Computed values

scalar-relativistic r2SCAN run on an isolated pair of neutral Be and Ta atoms, lowest electronic state found, spin-unrestricted finished: expectation value of the S² operator with the atoms 0.15 Å apart = 3.75, expectation value of the S² operator with the atoms 0.2 Å apart = 3.75, expectation value of the S² operator with the atoms 0.25 Å apart = 3.75, expectation value of the S² operator with the atoms 0.3 Å apart = 3.75, expectation value of the S² operator with the atoms 0.35 Å apart = 0.75, expectation value of the S² operator with the atoms 0.4 Å apart = 0.75
scalar-relativistic r2SCAN run on free pair of neutral carbon and aluminum atoms, lowest-energy spin-unrestricted solution found finished: expectation value of the S² operator with the atoms 1.3 Å apart = 1.32, expectation value of the S² operator with the atoms 1.4 Å apart = 1.38, expectation value of the S² operator with the atoms 1.5 Å apart = 1.40, expectation value of the S² operator with the atoms 1.6 Å apart = 3.76
scalar-relativistic r2SCAN run on free pair of neutral vanadium and zirconium atoms, lowest-energy spin-unrestricted solution found finished: expectation value of the S² operator with the atoms 1.2 Å apart = 0.75, expectation value of the S² operator with the atoms 1.3 Å apart = 0.75, expectation value of the S² operator with the atoms 1.4 Å apart = 0.75, expectation value of the S² operator with the atoms 1.5 Å apart = 1.49, expectation value of the S² operator with the atoms 1.6 Å apart = 1.76, expectation value of the S² operator with the atoms 1.8 Å apart = 3.78
scalar-relativistic r2SCAN run on free pair of neutral sulfur and germanium atoms, lowest-energy spin-unrestricted solution found finished: expectation value of the S² operator with the atoms 0.2 Å apart = 2.00, expectation value of the S² operator with the atoms 0.25 Å apart = 2.00, expectation value of the S² operator with the atoms 0.3 Å apart = 0.00, expectation value of the S² operator with the atoms 0.35 Å apart = 2.01, expectation value of the S² operator with the atoms 0.4 Å apart = 2.01, expectation value of the S² operator with the atoms 0.45 Å apart = 2.01
scalar-relativistic r2SCAN run on an isolated pair of neutral Ti and Zn atoms, lowest electronic state found, spin-unrestricted finished: expectation value of the S² operator with the atoms 1.1 Å apart = 6.03, expectation value of the S² operator with the atoms 1.2 Å apart = 6.03, expectation value of the S² operator with the atoms 1.3 Å apart = 6.03, expectation value of the S² operator with the atoms 1.4 Å apart = 6.01, expectation value of the S² operator with the atoms 1.5 Å apart = 6.01, expectation value of the S² operator with the atoms 1.6 Å apart = 6.01
scalar-relativistic r2SCAN run on free pair of neutral nickel and zirconium atoms, lowest-energy spin-unrestricted solution found finished: expectation value of the S² operator with the atoms 0.25 Å apart = 0.00, expectation value of the S² operator with the atoms 0.3 Å apart = 0.00, expectation value of the S² operator with the atoms 0.35 Å apart = 0.00, expectation value of the S² operator with the atoms 0.4 Å apart = 0.00, expectation value of the S² operator with the atoms 0.45 Å apart = 0.00, expectation value of the S² operator with the atoms 0.5 Å apart = 0.00
scalar-relativistic r2SCAN run on free pair of neutral sodium and magnesium atoms, lowest-energy spin-unrestricted solution found finished: expectation value of the S² operator with the atoms 1.4 Å apart = 0.78, expectation value of the S² operator with the atoms 1.5 Å apart = 0.78, expectation value of the S² operator with the atoms 1.6 Å apart = 0.78, expectation value of the S² operator with the atoms 1.8 Å apart = 0.77, expectation value of the S² operator with the atoms 2 Å apart = 0.77, expectation value of the S² operator with the atoms 2.2 Å apart = 0.77
scalar-relativistic r2SCAN run on an isolated pair of neutral F and S atoms, lowest electronic state found, spin-unrestricted finished: expectation value of the S² operator with the atoms 0.8 Å apart = 0.76, expectation value of the S² operator with the atoms 0.9 Å apart = 0.76, expectation value of the S² operator with the atoms 1 Å apart = 0.76, expectation value of the S² operator with the atoms 1.1 Å apart = 0.76, expectation value of the S² operator with the atoms 1.2 Å apart = 0.76, expectation value of the S² operator with the atoms 1.3 Å apart = 0.76
scalar-relativistic r2SCAN run on free pair of neutral iron and cobalt atoms, lowest-energy spin-unrestricted solution found finished: expectation value of the S² operator with the atoms 0.25 Å apart = 3.76, expectation value of the S² operator with the atoms 0.3 Å apart = 3.76, expectation value of the S² operator with the atoms 0.35 Å apart = 3.76, expectation value of the S² operator with the atoms 0.4 Å apart = 3.76, expectation value of the S² operator with the atoms 0.45 Å apart = 0.75, expectation value of the S² operator with the atoms 0.5 Å apart = 3.76
scalar-relativistic r2SCAN run on free pair of neutral tin and lutetium atoms, lowest-energy spin-unrestricted solution found finished: expectation value of the S² operator with the atoms 2.6 Å apart = 3.82
scalar-relativistic r2SCAN run on free pair of neutral iridium and thallium atoms, lowest-energy spin-unrestricted solution found finished: expectation value of the S² operator with the atoms 1.6 Å apart = 0.00, expectation value of the S² operator with the atoms 1.8 Å apart = 2.02, expectation value of the S² operator with the atoms 2 Å apart = 2.02, expectation value of the S² operator with the atoms 2.2 Å apart = 2.02, expectation value of the S² operator with the atoms 2.4 Å apart = 2.02
scalar-relativistic r2SCAN run on free pair of neutral fluorine and tantalum atoms, lowest-energy spin-unrestricted solution found finished: expectation value of the S² operator with the atoms 0.5 Å apart = 0.00, expectation value of the S² operator with the atoms 0.6 Å apart = 0.00, expectation value of the S² operator with the atoms 0.7 Å apart = 0.00, expectation value of the S² operator with the atoms 0.8 Å apart = 2.00, expectation value of the S² operator with the atoms 0.9 Å apart = 1.00, expectation value of the S² operator with the atoms 1 Å apart = 1.01
scalar-relativistic r2SCAN run on free pair of neutral yttrium and lutetium atoms, lowest-energy spin-unrestricted solution found finished: expectation value of the S² operator with the atoms 0.35 Å apart = 2.01, expectation value of the S² operator with the atoms 0.4 Å apart = 2.01, expectation value of the S² operator with the atoms 0.45 Å apart = 2.01, expectation value of the S² operator with the atoms 0.5 Å apart = 2.15, expectation value of the S² operator with the atoms 0.6 Å apart = 2.07, expectation value of the S² operator with the atoms 0.7 Å apart = 2.02
scalar-relativistic r2SCAN run on free pair of neutral argon and zirconium atoms, lowest-energy spin-unrestricted solution found finished: expectation value of the S² operator with the atoms 0.25 Å apart = 2.06, expectation value of the S² operator with the atoms 0.3 Å apart = 2.09, expectation value of the S² operator with the atoms 0.35 Å apart = 2.39, expectation value of the S² operator with the atoms 0.4 Å apart = 0.00, expectation value of the S² operator with the atoms 0.45 Å apart = 0.00, expectation value of the S² operator with the atoms 0.5 Å apart = 0.00
scalar-relativistic r2SCAN run on free pair of neutral chlorine and arsenic atoms, lowest-energy spin-unrestricted solution found finished: expectation value of the S² operator with the atoms 1.1 Å apart = 2.01, expectation value of the S² operator with the atoms 1.2 Å apart = 2.01, expectation value of the S² operator with the atoms 1.3 Å apart = 2.01, expectation value of the S² operator with the atoms 1.4 Å apart = 2.01, expectation value of the S² operator with the atoms 1.5 Å apart = 2.01, expectation value of the S² operator with the atoms 1.6 Å apart = 2.01
scalar-relativistic r2SCAN run on free pair of neutral scandium and gallium atoms, lowest-energy spin-unrestricted solution found finished: expectation value of the S² operator with the atoms 0.5 Å apart = 2.01, expectation value of the S² operator with the atoms 0.6 Å apart = 6.02, expectation value of the S² operator with the atoms 0.7 Å apart = 6.02, expectation value of the S² operator with the atoms 0.8 Å apart = 6.02, expectation value of the S² operator with the atoms 0.9 Å apart = 6.02, expectation value of the S² operator with the atoms 1 Å apart = 6.02
scalar-relativistic r2SCAN run on free pair of neutral sulfur and cadmium atoms, lowest-energy spin-unrestricted solution found finished: expectation value of the S² operator with the atoms 2 Å apart = 0.00, expectation value of the S² operator with the atoms 2.2 Å apart = 0.00
scalar-relativistic r2SCAN run on an isolated pair of neutral Ti and La atoms, lowest electronic state found, spin-unrestricted finished: expectation value of the S² operator with the atoms 1.3 Å apart = 3.76, expectation value of the S² operator with the atoms 1.4 Å apart = 3.76, expectation value of the S² operator with the atoms 1.5 Å apart = 3.77, expectation value of the S² operator with the atoms 1.6 Å apart = 0.76, expectation value of the S² operator with the atoms 1.8 Å apart = 0.77, expectation value of the S² operator with the atoms 2 Å apart = 0.81
scalar-relativistic r2SCAN run on free pair of neutral hydrogen and calcium atoms, lowest-energy spin-unrestricted solution found finished: expectation value of the S² operator with the atoms 0.05 Å apart = 1.28, expectation value of the S² operator with the atoms 0.07 Å apart = 1.31, expectation value of the S² operator with the atoms 0.1 Å apart = 1.38, expectation value of the S² operator with the atoms 0.125 Å apart = 3.75, expectation value of the S² operator with the atoms 0.15 Å apart = 0.76, expectation value of the S² operator with the atoms 0.2 Å apart = 0.76
scalar-relativistic r2SCAN run on free pair of neutral titanium and rubidium atoms, lowest-energy spin-unrestricted solution found finished: expectation value of the S² operator with the atoms 1.2 Å apart = 3.76, expectation value of the S² operator with the atoms 1.3 Å apart = 3.76, expectation value of the S² operator with the atoms 1.4 Å apart = 3.76, expectation value of the S² operator with the atoms 1.5 Å apart = 3.76, expectation value of the S² operator with the atoms 1.6 Å apart = 3.77, expectation value of the S² operator with the atoms 1.8 Å apart = 3.78
scalar-relativistic r2SCAN run on an isolated pair of neutral P and Re atoms, lowest electronic state found, spin-unrestricted finished: expectation value of the S² operator with the atoms 0.25 Å apart = 0.00, expectation value of the S² operator with the atoms 0.3 Å apart = 2.01, expectation value of the S² operator with the atoms 0.35 Å apart = 2.01, expectation value of the S² operator with the atoms 0.4 Å apart = 0.00, expectation value of the S² operator with the atoms 0.45 Å apart = 0.00, expectation value of the S² operator with the atoms 0.5 Å apart = 0.00
scalar-relativistic r2SCAN run on free pair of neutral technetium and hafnium atoms, lowest-energy spin-unrestricted solution found finished: expectation value of the S² operator with the atoms 1.4 Å apart = 0.75, expectation value of the S² operator with the atoms 1.5 Å apart = 0.75, expectation value of the S² operator with the atoms 1.6 Å apart = 0.75, expectation value of the S² operator with the atoms 1.8 Å apart = 0.79, expectation value of the S² operator with the atoms 2 Å apart = 0.81
scalar-relativistic r2SCAN run on free pair of neutral cesium and lanthanum atoms, lowest-energy spin-unrestricted solution found finished: expectation value of the S² operator with the atoms 1.4 Å apart = 6.02, expectation value of the S² operator with the atoms 1.5 Å apart = 12.01, expectation value of the S² operator with the atoms 1.6 Å apart = 1.01, expectation value of the S² operator with the atoms 1.8 Å apart = 1.01, expectation value of the S² operator with the atoms 2 Å apart = 2.30, expectation value of the S² operator with the atoms 2.2 Å apart = 2.48
scalar-relativistic r2SCAN run on free pair of neutral cobalt and osmium atoms, lowest-energy spin-unrestricted solution found finished: expectation value of the S² operator with the atoms 0.8 Å apart = 3.82, expectation value of the S² operator with the atoms 0.9 Å apart = 3.86, expectation value of the S² operator with the atoms 1 Å apart = 3.88, expectation value of the S² operator with the atoms 1.1 Å apart = 0.76, expectation value of the S² operator with the atoms 1.2 Å apart = 0.76, expectation value of the S² operator with the atoms 1.3 Å apart = 0.76